DFT results

formula  space group  system  method  remark  result
amorphous indium-zinc oxide (2:1 In:Zn)  -  O atom (bonded to 4 In; 2.76 Å from the defect) at an O vacancy holding one H (charge -1; as H on metal; the missing O was bonded to 3 In; nearest metals In at 1.8 Å, In at 2.0 Å, In at 3.0 Å, In at 3.5 Å and Zn at 3.5 Å)  r²SCAN  not checked against measurements; a learned potential made the glass; it may ionize in a larger cell; metals trap two of the electrons, and in HSE06 such forms are almost never as stable as charge +1; includes a lasting rearrangement of the glass; without the cell's charged background, about 0.2 eV higher per unit of positive charge; with the core hole its sign may differ  initial-state oxygen 1s core-electron binding energy minus its mean value in the film without defects 0.03 eV; initial-state contribution to the O 1s binding energy shift, referenced to the same atom with no defect present 0.25 eV
wurtzite GaN  #186  pair made of cadmium replacing gallium and fluorine replacing nitrogen, charge -1, atom: Cd with 3 N at 2.17 to 2.26 Å and 1 F at 2.24 Å, part of the defect  r2SCAN ΔSCF  such values missed their lab check, which had only other elements  Cd 3d binding energy minus that of cadmium substituting for gallium in charge state -1 0.21 eV; initial-state component of the Cd 3d XPS chemical shift, referenced to cadmium substituting for gallium in the -1 charge state 0.34 eV; final-state component of the Cd 3d CLS (vs. Cd_Ga with q = -1) -0.13 eV
WI2(ads) → WI(ads) + I(ads) on the W(110) surface  -  -  harmonic transition-state theory on r2SCAN+rVV10//rev-vdW-DF2  the same calculation in rev-vdW-DF2 missed its lab check on barriers; a pose with a barely broken bond is lower; the barrier may be too low, as DFT didn't follow the whole path  log10(k_rev/s⁻¹) at 300 °C, per site at unit coverages 12.5
ZnInGaO4  R3m  Pb on Zn's site, ordered model, charge +2, no free-carrier scattering, averaged over directions  PBEsol (partly with r2SCAN force constants) + T-matrix and Boltzmann transport  the same calculation in r2SCAN missed its lab check on dopants that give free carriers; the defect's scattering is probably a little low; the real, disordered material conducts heat much less well  concentration of defects at which the phonon thermal conductivity at 300 K falls by 10% 1.5e+19 cm^-3; concentration of defects at which the phonon thermal conductivity at 300 K falls by 50% 3.6e+20 cm^-3
α-Al2O3  R-3c  As on O's site, net spin 1 μB at charge +2 and 0 μB at charge +1  HSE  one charge is never the lowest (negative U); such barriers missed their lab check, and real ones can be far lower  height of the crossing point above the initial-state minimum in the configuration coordinate diagram, electron capture at q = +2 2.26 eV; electron capture barrier from Marcus theory (initial charge state +2) 2.42 eV; classical hole capture barrier at charge +1 from the configuration coordinate diagram 0.69 eV; Eb (Marcus), hole capture, q = +1 0.46 eV
monoclinic HfO2(010) between TiN(001) electrodes with 3.7 more O per nm²  -  Hf atom (bonded to 5 O at 1.94 to 2.25 Å and 1 H at 2.21 Å; bonded to the added H; 3.0 Å into the monoclinic HfO2(010) from the electrode's outer plane) at H on O's site (2.0 Å into the monoclinic HfO2(010) from the electrode's outer plane) in a stack  LAK ΔSCF on r2SCAN geometries  atoms' shifts narrowly missed their lab check; one small model of the interface; a final state screened by an electron from the metal, up to 1 eV under the poorly screened one; the shift's zero is unsure by a few tenths of an eV; the frozen core made Hf's shifts 21% too large in test molecules  binding-energy shift of the Hf 4f photoelectron line from its mean position in defect-free m-HfO2(010) at 3–5.5 Å from the metal -0.19 eV
a Si vacancy with added H near the interface of HfO2 on Si(001)  -  3.1 Å into the Si from interface 1, the upper (001) face of Si against HfO2  HSE  one site in one model; the passivant doesn't stay bonded at the defect; includes a wider rearrangement of the stack; its rebonding leaves an atom further out short of a bond; the defect moves or rebonds away from this site; its depth differs with its charge; this method missed its lab check  thermodynamic transition level ε(+3/+2) relative to the Si valence band maximum 0.59 eV
ligand-exchange intermediate for TaHI4(g) + BH3(g) → TaH2I3(g) + BH2I(g)  -  singlet, with both the old and the new bonds  PBE0-D3(BJ)//ωB97X-D3(BJ)  not checked against measurements  enthalpy change from the free reactants at 298 K -98.9 kJ mol⁻¹